First-principles data

ωB97X-D3(BJ) run on reaction intermediate of RhCl₃ + N₂H₄ → Rh(NH₂)₂Cl₃ (oxidative addition, gas phase), S = 0, new bonds formed and old bonds not yet broken (remark: a ground state's spin is unsure) finished: entropy change from the isolated reactants at 298 K and 1 bar = -179.7 J/(mol K)